Simulation summary

DFT (PBEsol) run on MnFePtNi (Pmmm), +1% biaxial strain in the (100) plane (remark: not the ground state) finished: density of states within about 0.2 eV of the Fermi level = 1.169 states/eV per atom, spin polarisation near the Fermi level = 24.11 %, largest spin moment on one atom = 2.686 μB, energy relative to the unstrained cell = 1.897 meV/atom, mean in-plane stress, positive in tension = 2.443 GPa
r2SCAN meta-GGA run on Heusler Ni2ScIn finished: density of states within about 0.2 eV of the Fermi level = 0.603 states/eV per atom, mean Fermi velocity = 5.077 10⁵ m/s
r²SCAN+rVV10 run on VWS2Se2 (P-6m2), pressurized to 2 GPa finished: density of states within about 0.2 eV of the Fermi level = 0.072 states/eV per atom, spin polarisation near the Fermi level = -44.67 %, largest spin moment on one atom = 1.022 μB
DFT (PBE) run on FeB-type HfSi (Pnma), [001], [010] shear strain component = +4.5% finished: density of states within about 0.2 eV of the Fermi level = 0.221 states/eV per atom
BLYP run on BaCuBi (P63/mmc), at 1 GPa finished: density of states within about 0.2 eV of the Fermi level = 0.113 states/eV per atom
DFT (PBE) run on BaSrPb6 (Fm-3m) (remark: doubtful) finished: density of states within about 0.2 eV of the Fermi level = 0.365 states/eV per atom
r2SCAN meta-GGA run on Ba2CaOsO6 (Fm-3m), biaxially strained by +2.25% in the (111) plane finished: density of states within about 0.2 eV of the Fermi level = 0.444 states/eV per atom, spin polarisation near the Fermi level = 100 %, largest spin moment on one atom = 0.960 μB
DFT (PBEsol) run on CsCl-type AgLa finished: density of states within about 0.2 eV of the Fermi level = 1.072 states/eV per atom, mean Fermi velocity = 4.670 10⁵ m/s, shear modulus (Hill average) = 17.62 GPa, Young's modulus (Hill average) = 48.55 GPa, transverse speed of sound in a polycrystal = 1.501 km/s, elastic Debye temperature = 169.8 K [measured: Debye temperature 125 K (cubic, calorimetric)]
DFT-LDA run on RbCuMnN2 (P-4m2), pressurized to 3 GPa finished: density of states within about 0.2 eV of the Fermi level = 0.633 states/eV per atom, spin polarisation near the Fermi level = 22.13 %, largest spin moment on one atom = 2.450 μB
DFT (PBE) run on RhTe2 (Pnnm), +1% uniaxial strain along [010] (remark: doubtful: the average over energy may be far from the value at the Fermi level itself, and can even change the other way) finished: density of states within about 0.2 eV of the Fermi level = 0.777 states/eV per atom
GFN1-xTB (tight binding) run on ZrSi3C4 (Pm), at 3 GPa (remark: doubtful: it relaxed to a cell whose proportions differ from the given one's by over 8%) finished: density of states within about 0.2 eV of the Fermi level = 0.421 states/eV per atom
DFT (PBE) run on NiPt (Pm-3m) finished: density of states within about 0.2 eV of the Fermi level = 1.583 states/eV per atom, mean Fermi velocity = 3.365 10⁵ m/s
revPBE run on NiAs (F-43m) finished: density of states within about 0.2 eV of the Fermi level = 0.868 states/eV per atom, energy relative to the P63/mmc structure = 386.8 meV/atom
DFT (PBE) run on NaLiMn2S4 (Pm) finished: density of states within about 0.2 eV of the Fermi level = 0.547 states/eV per atom, spin polarisation near the Fermi level = 99.99 %, largest spin moment on one atom = 3.741 μB
DFT (PBEsol) run on rock-salt ZrC (Fm-3m), +1.6% biaxial strain in the (110) plane finished: density of states within about 0.2 eV of the Fermi level = 0.155 states/eV per atom, mean Fermi velocity = 5.395 10⁵ m/s, energy relative to the unstrained cell = 10.03 meV/atom, mean in-plane stress, positive in tension = 7.818 GPa
DFT (PBE) run on MgAuP (P-62m) finished: density of states within about 0.2 eV of the Fermi level = 0.155 states/eV per atom
DFT (PBEsol) run on Fe3Co2Pd (P-3m1) finished: density of states within about 0.2 eV of the Fermi level = 1.063 states/eV per atom, spin polarisation near the Fermi level = -74.02 %, largest spin moment on one atom = 2.775 μB
DFT (PBEsol) run on FeBr2, two-dimensional structure, both in-plane lattice constants changed by +3% finished: density of states within about 0.2 eV of the Fermi level = 0.990 states/eV per atom, spin polarisation near the Fermi level = -100 %, largest spin moment on one atom = 3.466 μB, energy relative to the unstrained cell = 9.942 meV/atom, mean in-plane stress, positive in tension = 1.350 N/m
r2SCAN meta-GGA run on gamma-ZrH finished: density of states within about 0.2 eV of the Fermi level = 0.469 states/eV per atom, mean Fermi velocity = 3.899 10⁵ m/s
DFT-LDA run on WReSe3Te (P3m1) finished: density of states within about 0.2 eV of the Fermi level = 0.593 states/eV per atom, largest spin moment on one atom = 0.001 μB
DFT (PBE) run on KSnS2 (R-3m) finished: density of states within about 0.2 eV of the Fermi level = 0.765 states/eV per atom, mean Fermi velocity = 2.450 10⁵ m/s
DFT (PBEsol) run on rutile WO2 (P42/mnm) finished: density of states within about 0.2 eV of the Fermi level = 0.259 states/eV per atom
WC run on Na3Sb (Pmm2) finished: density of states within about 0.2 eV of the Fermi level = 0.229 states/eV per atom
r²SCAN+rVV10 run on ReMoTe4 (P-6m2) finished: density of states within about 0.2 eV of the Fermi level = 0.594 states/eV per atom